First-principles data

At the r²SCAN level, pyrite-type PbO2 shows a mean surface energy of the equilibrium shape of 0.85 J/m², a flatness of the equilibrium shape of 1, an elongation of the equilibrium shape of 1, a sphericity of the equilibrium shape of 0.98 and a formation energy of a 5 nm particle of -0.845 eV per atom.